Calculated properties

Formula, Symmetry, Case, Method, Remark, Net moment [μB/atom]
AlCo2W, No. 225, -, DFT-r2SCAN, -, 0.73
Sn6CoMn5, No. 71, -, HSE12s, -, 1.88
NiCo2Fe5, No. 139, "(001) biaxial strain, ε = -1%", BEEF-vdW, -, 2.18
PrCsS2, No. 166, P = 1 GPa, PBEsol+SOC, -, 0.49
Sn4Hg4EuSr, No. 99, -, DFT-PBEsol, -, 0.70
FePtCu2, I-4m2, -, PBEsol+SOC, -, 0.83
Bi2CuU, No. 129, -, DFT-r2SCAN, not the ground state, 0.67
WMnCaO6, No. 149, -, BEEF-vdW, -, 0.33